First-principles data

According to HSE06, ordered Ba0.5Ca0.5As(11-20) surface (P-6m2, no. 187) (14.2 Å thick film) has a CBM depth below vacuum of 2.71 eV.

According to vdW-DF-cx, a Lu atom occupying a Sr lattice site (3-fold site) in Sr2ZnAsBi (P-1, no. 2) (1/12 substitution) (remark: doubtful: it includes the strain energy of another functional's geometry) has an energy of substitution of 0.89 eV.